Simulation summary

Calculations on dissociative electron capture by gaseous WHF to give WH + F⁻ with CCSD(T)//ωB97X-D3(BJ) (remark: not checked against measurements) yield a thermodynamic energy threshold E_thr at 0 K of 2.25 eV.

With r2SCAN+rVV10, we obtain for the reaction BuNH2 → C4H10N* + H* (by N-H scission, with the H going to the surface's N; BuNH2 = butylamine) on pristine (100) surface of TiN (slab cell with a surface area of 1.16 nm²) a d(H–N) of the new bond in the product of 1.05 angstrom.

Calculations on an ordered monolayer of the thiol C11H24S (R-SH → RS* + ½ H2, R = undecyl) on (111) face of bare silver (2-molecule cell, 5.56 molecules/nm²) with BEEF-vdW on rev-vdW-DF2 geometries (remark: this kind of calculation missed its lab check; without the metal adatoms that real thiolates bind; such changes were mostly too negative) yield a work function change upon coating of -0.69 eV.

Calculations on neutral loss of NH2 on electron ionization of gaseous Ti(NH2)4 (products: Ti(NH2)3⁺ + NH2 + 2 e⁻) with ωB97M-V//ωB97X-D3(BJ) (remark: not checked against measurements) yield a thermodynamic energy threshold E_thr at 0 K of 10.01 eV.

Calculations on O at an interstitial site (O_i) in hexagonal Os [P63/mmc, no. 194] (most favorable position, O 4-fold coordinated by Os) with r2SCAN yield a partial charge on oxygen from Bader analysis of -0.97 e and an O Bader volume of 6.8 Å3.

Calculations on a missing Rh atom (V_Rh) in orthorhombic RhSi [Pnma, no. 62] with RPBE + defect scattering theory (remark: not checked against measurements; only the initial slope, as a whole at.% may add far less) yield a Δρ_0,avg/c in the dilute limit of 93.1 μΩ cm per at.%.

Calculations on SnCl4 adsorbed on dried a-SiO2 substrate with strained Si exposed at the surface and free OH at 1.4 groups/nm² (1.45 nm² periodic slab, gas held at 10 Pa) with transition-state theory on rev-vdW-DF2//r2SCAN+rVV10 (remark: not checked against measurements; one patch of a glass that a learned potential made; the slab has a lower form) yield a log10 θ_mol,eq (fractional, non-reactive) at 250 °C of -7.2.

With LAK on r2SCAN geometries, we obtain for a Zn atom (bonded to 4 O; 3.62 Å from the defect) at an O vacancy (charge 0; the missing O was bonded to 4 Zn; nearest metals Zn at 1.5 Å, Zn at 1.9 Å, Zn at 2.2 Å, Zn at 2.3 Å and Zn at 3.3 Å) in amorphous In-Zn-O with In:Zn = 1:3 (remark: such values missed their lab check; a learned potential made the glass; includes a lasting rearrangement of the glass) a ⁶⁷Zn NMR quadrupolar coupling parameter C_Q of -18.1 MHz.

Calculations on the breaking of the Si-Sn bond in a cluster model of SiGeSn, SiF3-SnH3, on reaction with HF2⁻ in the aqueous phase (extra explicit waters: 3, etchant: 1 M, mechanism: associative) with r2SCAN-D4/SMD//B3LYP-D4 (remark: this method missed its lab check; no saddle was found, so a constrained structure stands in for it) yield a first transition-state free energy referenced to the reactants at infinite separation (silicon–fluorine bond formation, 25 °C) of 23.2 kJ mol⁻¹.

With HSE06, we obtain for an O vacancy in amorphous Ga-Zn oxide (Ga:Zn = 1:1) (162-atom sample no. 4, Fermi level at the conduction band minimum, against ½O2) (remark: a learned potential made the glass; not checked against measurements; corrected for the glass's own relaxation) a sum of the lowest formation energy and the long-range migration barrier, charge +2 of 4.98 eV.

Calculations on an ordered monolayer of the thiol C11H24OS (R-SH → RS* + ½ H2, R = 11-hydroxyundecyl) on (110) face of bare tungsten (1-molecule cell, 4.72 molecules/nm²) with BEEF-vdW on rev-vdW-DF2 geometries (remark: not checked against measurements) yield a grafting energy per molecule from the vapour onto the ungrafted surface (favourable when negative) of -2.85 eV and a work function of the bare surface of 5.07 eV.

Calculations on the gas-phase reaction AlH2Br → AlH + HBr with optB88-vdW//PBE0-D3(BJ) (remark: the same calculation in ωB97M-V missed its lab check on main-group barriers; the saddle lies below the separated products) yield an activation enthalpy of an individual reaction step at 298 K of 240.2 kJ mol⁻¹.

With ωB97X-D3(BJ), we obtain for gaseous BH2Et (name: ethylborane) a Hirshfeld charge on B of 0.17 e, a Hirshfeld charge on each terminal H atom bonded to the central B of -0.06 e and a total Hirshfeld charge of the C₂H₅ ligand of -0.05 e.

With LDA, we obtain for La-substituted polar orthorhombic Hf0.5Zr0.5O2 with La on 6.25% of cation sites and 1.56% of the O sites vacant to compensate it (ε_biax = 0%, (001) film, one Hf15Zr15La2O63 SQS, monodomain, axes: 1 long, 3 along P (P = 0 in fluorite)) (remark: not checked against measurements) a piezoelectric strain coefficient d33,f of a clamped thin film, normal to the film plane of -4.70 pm/V.

Calculations on gaseous PtO3⁻ (doublet, anion of: platinum trioxide) with ωB97X-D3(BJ) yield a minimum Pt–O distance between central atom and ligand of 1.747 angstrom, a longest Pt–O distance from the central atom to a ligand of 1.766 angstrom, an O-Pt-O bond angle (min.) of 112 degrees and a largest ∠O–Pt–O of 124 degrees.

With r2SCAN + defect scattering theory, we obtain for a Ru-on-Al substitution (Ru_Al) in monoclinic AlCu [C2/m, no. 12] (crystallographic position 2d, occupied by Al in the ideal crystal, for the cell choice having β = 125°) (remark: not checked against measurements) a Δρ_0,avg/c in the dilute limit of 24.5 μΩ cm per at.%, a residual resistivity increase per at.% of defects along [100], dilute limit of 28.7 μΩ cm per at.%, a Δρ_0,b/c in the dilute limit of 20.4 μΩ cm per at.% and a Δρ_0,c per at.% in the dilute limit of 18.6 μΩ cm per at.%.